Calculated properties

- the aqueous cleavage of the Ti-O bond of Ti(OH)3-OTi(OH)3 (a cluster model of TiO2) by F⁻, 6 further explicit waters, etchant at 1 mol/L, a path on which the metal first binds the new group: LC-ωPBE-D3(BJ)/SMD//B3LYP-D4 (remark: this method missed its lab check; the metal has fewer neighbors than in many solids, so may react far more easily than its film; the metal may hold too few waters; ωB97M-V's barriers on metals are below measured ones; forms with a further bridge, which can be much lower, were left out) Gibbs energy barrier at 25 °C (largest rise from the reactants or any minimum reached first) 38.3 kJ/mol, log10 of the Eyring rate per bond in s⁻¹ (25 °C, 1 mol/L of etchant) 6.1